Computed values

Formula	Symmetry	Case	Functional	Remark	Result
quartz (SiO2)	P3221	F–H defect pair (F_O–H_i), charge +1, spin 1/2, about C1 symmetry, nucleus: Si with 3 O at 1.57 to 1.59 Å and 1 F at 1.79 Å, 1.98 Å from the atom with the most spin	PBEsol on HSE06 geometries	this charge is never the stable one	∫(ρ↑ − ρ↓) dV over the atom's Voronoi cell 0.019 electrons
diamond cubic Si	Fd-3m	Tc on Si's site, charge 0, spin 1/2, about D2d symmetry, nucleus: Si with 4 Si at 2.36 Å, 5.93 Å from the atom with the most spin, mean of 4 alike	DD-PBE0 on HSE06 geometries	-	∫(ρ↑ − ρ↓) dV over the atom's Voronoi cell 0.004 electrons
4H-SiC	-	Mg–H defect pair (Mg_Si–H_i), 4H polytype, charge +1, spin 1, on the quasi-cubic site of Si, about Cs symmetry, nucleus: Si with 4 C at 1.85 to 1.88 Å, 1.85 Å from the atom with the most spin, mean of 2 alike	r²SCAN on HSE06 geometries	-	∫(ρ↑ − ρ↓) dV over the atom's Voronoi cell -0.002 electrons
Hf1 O4 Zr1	Pc	F–vacancy defect pair (F_O–V_O), polar orthorhombic phase, Hf and Zr in alternate (001) planes, charge 0, spin 1/2, on the O site with 2 Hf and 1 Zr at a mean 2.11 Å and the O site with 2 Hf and 2 Zr at a mean 2.19 Å, about C1 symmetry, nucleus: Zr with 6 O at 2.05 to 2.27 Å, 3.53 Å from the atom with the most spin	r²SCAN on HSE06 geometries	-	∫(ρ↑ − ρ↓) dV over the atom's Voronoi cell 0.132 electrons
Si2N2O	Cmc21	Al on Si's site next to a vacancy of N, charge +1, spin 1/2, about C1 symmetry, nucleus: Si with 1 O at 1.59 Å and 2 N at 1.69 to 1.70 Å, with the most spin	DD-PBE0 on HSE06 geometries	this charge is never the stable one; not fully relaxed	∫(ρ↑ − ρ↓) dV over the atom's Voronoi cell 0.355 electrons
β-Si3N4	P63/m	As on N's site, charge +1, spin 1/2, on the N site with 3 Si at a mean 1.73 Å, about C3h symmetry, nucleus: Si with 3 N at 1.70 to 1.71 Å and 1 As at 2.18 Å, 2.18 Å from the atom with the most spin, mean of 3 alike	DD-PBE0 on HSE06 geometries	this charge is never the stable one	∫(ρ↑ − ρ↓) dV over the atom's Voronoi cell 0.013 electrons
monoclinic HfO2	-	Co in an interstitial position, charge +1, spin 1, about Ci symmetry, nucleus: Hf with 7 O at 2.04 to 2.24 Å, 3.79 Å from the atom with the most spin, mean of 2 alike	DD-PBE0 on HSE06 geometries	-	∫(ρ↑ − ρ↓) dV over the atom's Voronoi cell 0.002 electrons
As1 Ga1	-	vacancy on the Ga sublattice, charge -2, spin 1/2, about C3v symmetry, nucleus: Ga with 4 As at 2.45 to 2.48 Å, 2.45 Å from the atom with the most spin, mean of 3 alike	DD-PBE0 on HSE06 geometries	sensitive to the k-mesh	∫(ρ↑ − ρ↓) dV over the atom's Voronoi cell 0.016 electrons
monoclinic ZrO2	-	vacancy–vacancy defect pair (V_O–V_Zr), charge -3, spin 1/2, on the O site with 3 Zr at a mean 2.09 Å, about C1 symmetry, nucleus: Zr with 6 O at 2.04 to 2.26 Å, with the most spin	DD-PBE0 on HSE06 geometries	-	∫(ρ↑ − ρ↓) dV over the atom's Voronoi cell 0.398 electrons
α-Al2O3	-	Ga substituting for Al, charge +1, spin 1/2, about C1 symmetry, nucleus: Al with 6 O at 1.85 to 1.97 Å, 3.33 Å from the atom with the most spin	PBEsol on HSE06 geometries	-	∫(ρ↑ − ρ↓) dV over the atom's Voronoi cell 0.000 electrons
rutile TiO2	P42/mnm	Al on Ti's site next to a vacancy of O, charge +2, spin 1/2, about C1 symmetry, nucleus: O with 2 Ti at 1.86 to 2.12 Å and 1 Al at 1.89 Å, 2.58 Å from the atom with the most spin	r²SCAN on HSE06 geometries	-	∫(ρ↑ − ρ↓) dV over the atom's Voronoi cell 0.038 electrons
Ga1 In1 O4 Zn1	P2/m	Tc substituting for Ga, Ga and Zn ordered in rows, charge +3, spin 1/2, about Cs symmetry, nucleus: In with 6 O at 2.11 to 2.37 Å, 3.7 Å from the atom with the most spin, mean of 2 alike	DD-PBE0 on HSE06 geometries	-	∫(ρ↑ − ρ↓) dV over the atom's Voronoi cell 0.001 electrons
zircon-type HfSiO4	-	antisite Si on the Hf sublattice, charge +1, spin 1/2, about C1 symmetry, nucleus: Hf with 8 O at 2.06 to 2.52 Å, 2.15 Å from the atom with the most spin	HSE06	a lower, rearranged state exists	∫(ρ↑ − ρ↓) dV over the atom's Voronoi cell -0.010 electrons; PAW-sphere p spin population of the atom -0.001 electrons; d contribution to the site's PAW-sphere spin magnetisation -0.010 electrons
zinc-blende SiGe	F-43m	interstitial Fe, an ordered alloy, charge 0, spin 1, about Td symmetry, nucleus: Fe with 4 Si at 2.41 to 2.42 Å and 6 Ge at 2.80 to 2.81 Å, part of the defect and with the most spin	HSE06	-	∫(ρ↑ − ρ↓) dV over the atom's Voronoi cell 2.326 electrons; local s-channel spin population (PAW-sphere projection) 0.011 electrons; PAW-sphere p spin population of the atom 0.009 electrons; d contribution to the site's PAW-sphere spin magnetisation 2.300 electrons
Ga1 N1	-	Na substituting for Ga, charge +1, spin 3/2, about C3v symmetry, nucleus: Ga with 4 N at 1.94 to 1.95 Å, 3.45 Å from the atom with the most spin, mean of 3 alike	HSE06	-	∫(ρ↑ − ρ↓) dV over the atom's Voronoi cell -0.002 electrons; local s-channel spin population (PAW-sphere projection) -0.001 electrons; PAW-sphere p spin population of the atom -0.001 electrons
Ga1 P1	-	O substituting for P, charge 0, spin 1/2, about C3v symmetry, nucleus: P with 4 Ga at 2.35 to 2.39 Å, 4.42 Å from the atom with the most spin, mean of 6 alike	PBEsol on HSE06 geometries	-	∫(ρ↑ − ρ↓) dV over the atom's Voronoi cell 0.010 electrons